bare copper(111), reaction Hf(NMe2)4 → C8H23HfN4* + H* (by C-H scission; Hf(NMe2)4 = tetrakis(dimethylamido)hafnium) at a full inhibitor layer of thiophene (bound by thiophene → C4H3S* + ½ H2; 4.7 per nm²), 1.48 nm² periodic slab, gas held at 10 Pa | transition-state theory on optB88-vdW//r2SCAN+rVV10 (remark: not checked against measurements; a product has no bond to the surface, and might desorb; an unconfirmed saddle; the inhibitors move aside, over an unknown barrier; with estimated vibrations) | log10 k_r (reverse reaction, k_r in s⁻¹) at 250 °C: 7.2
bare tungsten(110), reaction Si(nPr)(OMe)3 → C6H15O3Si* + H* (by C-H scission; Si(nPr)(OMe)3 = trimethoxy(propyl)silane), 1.13 nm² periodic slab, gas held at 10 Pa | transition-state theory on r2SCAN+rVV10 (remark: this method missed its lab check on sticking probabilities; other bonds change too; with estimated vibrations) | log10 k_r (reverse reaction, k_r in s⁻¹) at 250 °C: -1.8